Computed values

[GGA-PBEsol] trigonal LaAgCdSb₂ (P3m1): lowest optical phonon at the zone centre (negative if imaginary) = 42.14 cm⁻¹
[GGA-PBEsol] trigonal MgPb₂SSe₂ (P3̄m1): hole mass (harmonic mean over directions) = 0.163 m_e, shear modulus (Hill average) = 30.19 GPa, Young's modulus (Hill average) = 77.49 GPa, elastic constant C11 = 94.09 GPa, elastic constant C12 = 37.50 GPa
[r²SCAN] trigonal Ba₂SrTi₃O₉ (P3m1) (remark: doubtful: it includes the strain energy of another functional's geometry): formation energy = -3.38 eV per atom
[r²SCAN] orthorhombic Cu₂SiSe₃ (Imm2), pressure: 0.5 GPa: density of states within about 0.2 eV of the Fermi level = 0.072 states/eV per atom
[r²SCAN] tetragonal Mg₆ZnO₇ (I4/mmm): mean lattice thermal conductivity at 300 K = 23.63 W/(m K), lattice thermal conductivity across the c axis at 300 K = 27.84 W/(m K), mean lattice thermal conductivity at 300 K with a single isotope of each element = 24.99 W/(m K)
[AM05] tetragonal Cu₅Ni (P4/mmm): formation energy = 0.01 eV per atom
[PET-OMat-S (machine-learned potential)] MnV3P2 (I4mm): formation energy = -0.65 eV per atom
[r²SCAN+D3(BJ)] hexagonal SrPdO₃ (P6₃mc): mean electron effective mass = 1.60 electron masses